CsLiRbSb in P21/m by DFT (PBEsol) → volume 40 Å³/atom
ordered Sn0.4Ge0.6S0.4Te0.6 in Cm, uniaxial strain ∥ [100]: -1% by DFT (PBEsol) (remark: without LO-TO splitting) → highest zone-center phonon frequency 230 cm-1
Br2Cl4K2Mn in I4/mmm by RS-DDH → net magnetic moment 0.3 μB/atom
In4GaAs3Sb2 in R3m by r2SCAN meta-GGA → volume 30 Å³/atom